4H-carborundum, Fe_i center, 4H polytype, charge +1, spin 3/2, about C3v symmetry, nucleus: Si with 4 C at 1.88 to 1.90 Å, 3.87 Å from the atom with the most spin, mean of 3 alike by DD-PBE0 on HSE06 geometries -> net spin on the atom (in its Voronoi cell) 0.011 electrons